Sn₃AsO₄F₃ (space group R3, #146) was studied in SevenNet-0 (machine-learned potential), where its cell volume per atom equals 20 Å^3/atom.
Within PET-OMAD-S (machine-learned potential), ordered Ba₀.₅Ca₀.₅AgAs (space group P3̄m1, #164) is found to have a cell volume per atom of 24 Å^3/atom.